Computed values

Task: estimate the r2SCAN+rVV10 result for the ligand transfer O* + BF3 → O-BF2* + F*, which hands F to a top Zn atom (originally bonded to 3 O) on clean wurtzite ZnO(10$\bar{1}$0) surface (1.34 nm² cell).
Answer: new F–Zn bond length in the product 1.93 Å and new B–O bond length in the product 1.35 Å